Within r2SCAN, Al incorporated on the Zr sublattice complexed with Ca incorporated on the Zr sublattice (AlZr–CaZr) in monoclinic ZrO2 (P2_1/c, #14) (q = -3) (remark: such values missed their lab check, which had only other elements) is found to have an initial-state Zr 3d core-level binding energy shift relative to the pristine crystal for an atom 2.8 Å from the defect center of -0.93 eV and an initial-state Zr 3d core-level binding energy shift relative to the pristine crystal for an atom 3.0 Å from the defect center of -0.55 eV.